Computed values

1. SrMgCu₂ (P6₃/mmc), neutral Cuᵢ defect, 32-atom cell, from the pure elements: PET-MAD-S 1.6 (machine-learned potential) defect formation enthalpy ΔH_f 0.7 eV
2. La₅Co₂Ge (Fmmm), neutral Vac_La defect (14-fold site), 32-atom cell, from the pure elements: GGA-PBEsol defect formation enthalpy ΔH_f 1.1 eV
3. CoNi₃Ge₄ (Pm), neutral Vac_Ge defect (site 3 of 4), 32-atom cell, from the pure elements: LDA (remark: doubtful: it includes the strain energy of another functional's geometry) defect formation enthalpy ΔH_f 3.1 eV
4. Ta₃Si₅C₈ (Pm), neutral Vac_Ta defect (site 2 of 3), 32-atom cell, from the pure elements: GGA-PBEsol defect formation enthalpy ΔH_f 2.7 eV
5. FeCo₄Al₅ (P4/mmm), neutral Vac_Co defect (site 1 of 2), 40-atom cell, from the pure elements: MACE-MPA-0 (machine-learned potential) defect formation enthalpy ΔH_f 1.3 eV
6. CaMg₅Se₆ (C2/m), neutral Ca_Mg defect (site 2 of 3), 36-atom cell, from the pure elements: GGA-PBEsol defect formation enthalpy ΔH_f -1.4 eV
7. Ga₆NP₃As₂ (Pm), neutral Ga_P defect (site 3 of 3), 24-atom cell, from the pure elements: LDA (remark: doubtful: it includes the strain energy of another functional's geometry) defect formation enthalpy ΔH_f 1.8 eV
8. CsLaIn2Br6 (R3), neutral Cs interstitial, 30-atom cell, from the pure elements: LDA (remark: doubtful: it includes the strain energy of another functional's geometry) defect formation enthalpy ΔH_f -0.6 eV
9. Sr₂RhNi₃Sb₄ (P4̄m2), neutral Vac_Ni defect (4-fold site), 30-atom cell, from the pure elements: PET-OMat-S (machine-learned potential) defect formation enthalpy ΔH_f 0.3 eV
10. ScHfGa6 (P4/mmm), neutral Ga vacancy (next to 8 Ga and 4 Hf), 32-atom cell, from the pure elements: HSE (remark: doubtful: it includes the strain energy of another functional's geometry) defect formation enthalpy ΔH_f 0.5 eV
11. Ga₃NAs₂ (Pmm2), neutral As_Ga defect (site 1 of 4), 24-atom cell, from the pure elements: HSE (remark: doubtful: it includes the strain energy of another functional's geometry) defect formation enthalpy ΔH_f 1.6 eV
12. YScPd₂ (Fm3̄m), neutral Pd_Y defect, 32-atom cell, from the pure elements: LDA (remark: doubtful) defect formation enthalpy ΔH_f 0.6 eV